{"formula": "Li2In2STe3", "sg": "#5", "case": "neutral point defect V_{In}, 32-atom cell, chemical potentials of the pure elements", "xc": "hybrid DFT (HSE06)", "formation energy [eV]": 3.62}